We ran rev-vdW-DF2//r2SCAN+rVV10 on the removal of one surface atom as SiBr4(g) on clean (2×2) adatom-reconstructed Si(111) surface, with rest atoms, after uptake of 3.9 Br atoms/nm² (cell area 1.53 nm²) (remark: not checked against measurements; an upper bound) and found that its ΔE_removal at the most favorable site found, with any ligands drawn from the surface is 5.68 eV.
We ran r2SCAN+rVV10 on the removal of one surface atom as SiCl4(g) on initially adsorbate-free 4H-SiC(112̄0) bearing 14.9 adsorbed HCl per nm² (cell area 1.07 nm²) (remark: not checked against measurements; a rebuilt layer, which a real surface needn't reach; an upper bound) and found that its ΔE_removal at the most favorable site found, with any ligands drawn from the surface is 3.91 eV.
We ran rev-vdW-DF2//r2SCAN+rVV10 on the removal of one surface atom as GeBr4(g) on H-passivated Ge(110) (one H per top Ge atom) in which 4.4 H/nm² have been swapped for Br (cell area 1.36 nm²) (remark: not checked against measurements; an upper bound) and found that its ΔE_removal at the most favorable site found, with any ligands drawn from the surface is 4.54 eV.